Within r²SCAN+rVV10, the etch step (*O)3SiF + MeOH(g) → (*O)2SiF(OCH3) + *OH (MeOH breaking the Si-O back bond) on α-cristobalite SiO2(101) with 4.9 single silanols per nm² (1.63 nm² cell) is found to have an out-of-plane dipole change per cell with the reaction products still adsorbed (relative to the surface before reaction, positive outwards) of 0.31 e Å.